Calculations on Sr₂TiRuO₆ [I4/m] with HSE06 yield a net magnetic moment of 0.2 μB per atom.
Calculations on CoNiGa₂ [P4/mmm] with PBEsol+SOC yield a net magnetic moment of 0.2 μB per atom.
With r2SCAN, we obtain for Mn8SeTe7 [P3m1] (remark: not the ground state) a net magnetic moment of 2.5 μB per atom.
Calculations on La₂MnSn [R3m] with r2SCAN (remark: not the ground state) yield a net magnetic moment of 0.7 μB per atom.
Experiment gives unstrained MnNi3 (Pm-3m) a saturation moment per atom of 1.015 μB (ordered, annealed 3 weeks at 470 C, extrapolated to infinite field and 0 K, specific magnetization). With rVV10+SOC, we obtain for L12 MnNi₃ (-2% uniaxial strain along [110]) a net magnetic moment of 1.2 μB per atom.
Experimentally, unstrained Mn3Ge (D0_22, I4/mmm) has a saturation moment per atom of 0.23 μB (298 K, composition Mn3.4Ge). Calculations on L12 Mn₃Ge [Pm-3m] (+1% biaxial strain in the (001) plane) with optB86b-vdW yield a net magnetic moment of 1.3 μB per atom.
Calculations on Fe₂O₅ [C2/m] with PBEsol (remark: not the ground state) yield a net magnetic moment of 0.5 μB per atom.
Calculations on ZrNb₂ReS₈ [P3m1] with r2SCAN+SOC (remark: doubtful: the cells may be in different spin or electronic states, so their differences needn't come from the stated change) yield a net magnetic moment of 0.0 μB per atom.
Calculations on V₃Al [Pm-3n] with HSE06 yield a net magnetic moment of 0.5 μB per atom.
Calculations on Ni₄InGe₃ [Im-3m] (on the lattice of Ni4AlGe3) with LDA yield a net magnetic moment of 0.0 μB per atom.
When Fe2B (CuAl2 type, I4/mcm) at ambient pressure is measured, the saturation moment per atom is 1.27 μB. With HSE06, we obtain for tetragonal Fe2B [I4/mcm] (at 16 GPa) a net magnetic moment of 1.7 μB per atom.
With HSE06, we obtain for Cs₂PuCl₆ [P-3m1] a net magnetic moment of 0.4 μB per atom.